Simulation summary

We ran DFT-PBEsol on MgRh2 in Fd-3m, No. 227 and found that its ν (Hill average) is 0.329, its longitudinal sound velocity vl (polycrystalline) is 5.603 km/s, its speed of sound (shear waves, polycrystal) is 2.832 km/s and its Debye temperature derived from elastic moduli is 378.0 K. We ran DFT-r2SCAN on CaH2 in Fm-3m and found that its ν (Hill average) is 0.201, its longitudinal sound velocity vl (polycrystalline) is 7.217 km/s, its speed of sound (shear waves, polycrystal) is 4.415 km/s and its Debye temperature derived from elastic moduli is 612.9 K.